Simulation summary

With r2SCAN+U, we obtain for orthorhombic potassium mercury cobalt oxide (KHg<sub>2</sub>CoO<sub>4</sub>) in I222 a net magnetic moment μ of 0.50 Bohr magnetons per atom.
With DFT-r2SCAN, we obtain for delta-TiH<sub>2</sub> in Fm-3m a net magnetic moment μ of 0.07 Bohr magnetons per atom.
Calculations on BaHgUBr6 in P-31c with r2SCAN+rVV10 yield a net magnetic moment μ of 0.22 Bohr magnetons per atom.
With DFT-r2SCAN, we obtain for Nb4Mo3Fe in Pmmm a net magnetic moment μ of 0.00 Bohr magnetons per atom.
With DFT-r2SCAN, we obtain for Ni2IrSi in Fmmm a net magnetic moment μ of 0.22 Bohr magnetons per atom.
With r2SCAN+rVV10, we obtain for monoclinic thallium copper plutonium selenide (Tl<sub>2</sub>Cu<sub>2</sub>PuSe<sub>4</sub>) in C2/m a net magnetic moment μ of 0.00 Bohr magnetons per atom.
With DFT-r2SCAN, we obtain for rhombohedral Ca<sub>3</sub>MnNi<sub>8</sub> intermetallic in R3m a net magnetic moment μ of 0.59 Bohr magnetons per atom.
With r2SCAN+U, we obtain for Cr3O4 in I41/amd a net magnetic moment μ of 0.00 Bohr magnetons per atom.
Calculations on Co4Ni8Pt in C2/m with DFT-r2SCAN yield a net magnetic moment μ of 1.06 Bohr magnetons per atom.
Calculations on orthorhombic Mn<sub>2</sub>Pt<sub>3</sub>Al intermetallic in Cmmm with DFT-r2SCAN yield a net magnetic moment μ of 0.00 Bohr magnetons per atom.
Calculations on Pa2H2Te3 in Immm with DFT-r2SCAN yield a net magnetic moment μ of 0.29 Bohr magnetons per atom.
Calculations on tetragonal barium scandium cobalt phosphide (BaScCo<sub>4</sub>P<sub>4</sub>) in P4/mmm with DFT-r2SCAN yield a net magnetic moment μ of 0.26 Bohr magnetons per atom.